formula & symmetry & case & method & remark & result \\
\hline
Cu (copper) & #225 & complex of two tungsten atoms replacing two copper atoms, 108 atoms in the defect-free supercell & PBEsol on rescaled r2SCAN geometries & the same calculation in r2SCAN missed its lab check on indium's pairs in Cu and Ag; the interaction reaches far, so further shells and periodic images may matter & binding energy of the lowest-energy configuration found (positive = attractive) 0.994 eV \\
Mo (molybdenum) & #229 & interstitial H paired with Cl substituting for Mo, supercell of 108 sites, d_pair = 2.89 Å, no host neighbors in common, CN(H–Mo) = 4 & PBEsol on rescaled r2SCAN geometries & not checked against measurements & binding energy of the complex (positive if association is favoured) 0.287 eV \\
RuAl (ruthenium aluminide) & #221 & interstitial C paired with interstitial H, CsCl-type structure, 108-site supercell, separation 2.84 Å, 1 shared host neighbour, C with 2 Al and 4 Ru neighbours, H with 2 Ru and 2 Al neighbours & PBEsol on rescaled r2SCAN geometries & not checked against measurements & binding energy of the complex (positive if association is favoured) -0.055 eV \\
Ru (ruthenium) & #194 & interstitial B paired with interstitial O, supercell of 96 sites, pair distance 3.16 Å, 1 shared host neighbour, B with 6 and O with 4 neighbouring Ru & PBEsol on rescaled r2SCAN geometries & not checked against measurements; may not be converged with the cell's size & binding energy of the complex (positive if association is favoured) -0.196 eV \\
Rh (rhodium) & #225 & interstitial O paired with Cl substituting for Rh, supercell of 108 sites, d_pair = 3.10 Å, no host neighbors in common, CN(O–Rh) = 4 & r²SCAN & not checked against measurements; the interaction reaches far, so further shells and periodic images may matter & binding energy of the complex (positive if association is favoured) 0.308 eV \\
CuAl2 & I4/mcm & Ru-C pair (Ru on Cu's site and interstitial C), θ phase structure, 96-site supercell, 2.39 Å apart, sharing 2 host neighbours, C beside 4 Al & RPBE on rescaled r2SCAN geometries & not checked against measurements & binding energy of the complex (positive if association is favoured) 0.127 eV \\
single Ta atom on unsupported pristine trigonal-prismatic (1H) monolayer MoS₂ at 2% equibiaxial tensile strain & - & - & HSE06+rVV10 on r2SCAN+rVV10 geometries & the same calculation in r2SCAN+rVV10 missed its lab check; a lower state that displaces an atom of the sheet isn't counted & binding energy at the most stable site, relative to the free atom (positive = bound) 4.76 eV \\